Calculated properties

compound & symmetry & system & functional & remark & result \\
\hline
Ta₃Nb₄N₇ & #38 & hafnium substituting for niobium (Hf_Nb) (site 4 of 4), 25% Hf & HSE06 hybrid DFT & - & density of states within about 0.4 eV of the Fermi energy 0.169 states/eV per atom \\
Ti₆CO₂ & #162 & boron substituting for oxygen (B_O), 1 in 6 & LAK & - & density of states within about 0.4 eV of the Fermi energy 0.729 states/eV per atom \\
ordered Ta₀.₁₂₅Nb₀.₈₇₅ & #139 & neutral niobium on the tantalum site (Nb_Ta), 32-atom cell & HISS & - & density of states within about 0.4 eV of the Fermi energy 1.167 states/eV per atom \\
ScFe₆Ge₄ & #166 & antimony substituting for germanium (Sb_Ge) (10-fold site), 1 in 16 & DFT (PBEsol) & not the ground state & density of states within about 0.4 eV of the Fermi energy 1.014 states/eV per atom; spin polarisation in the vicinity of the Fermi level -38.66 %; total magnetic moment per cell 39.17 Bohr magnetons; largest atomic spin magnetic moment 1.808 Bohr magnetons \\
HfAuCu4 & F-43m & Nb substituting for Hf, 1 in 4 & SCAN+rVV10 & - & density of states within about 0.4 eV of the Fermi energy 0.420 states/eV per atom \\
NbRu₃Ge₂ & #123 & neutral germanium on the niobium site (Ge_Nb), 24-atom cell & HLE17 & - & density of states within about 0.4 eV of the Fermi energy 0.495 states/eV per atom \\
B1 lutetium monosulfide & - & chlorine substituting for sulfur (Cl_S), 6.25% Cl & optB88-vdW & doubtful: the k-mesh, or the interpolation on it, may be too coarse & density of states within about 0.4 eV of the Fermi energy 0.430 states/eV per atom \\
Mn2CoSb & F-43m & neutral Co-on-Mn antisite (next to 4 Mn and 4 Sb), 32-atom cell & DFT (PBEsol) & - & density of states within about 0.4 eV of the Fermi energy 0.755 states/eV per atom; spin polarisation in the vicinity of the Fermi level 67.09 %; largest atomic spin magnetic moment 3.075 Bohr magnetons \\